Simulation summary

α-AlF3(01-12) with one extra AlF3 formula unit, added Al atom (originally bonded to 5 F) carrying 2 PEt3, 1.92 nm^2 surface supercell
functional: r2SCAN+rVV10
remark: a state may be metastable
Bader atomic charge of Al: 2.50 e
Σq_Bader over the ligands: 0.28 e
outward displacement Δz of the aluminum atom: 0.76 Å
minimum Al-surface bond length: 1.82 Å
residual coordination number of the Al atom to the surface: 2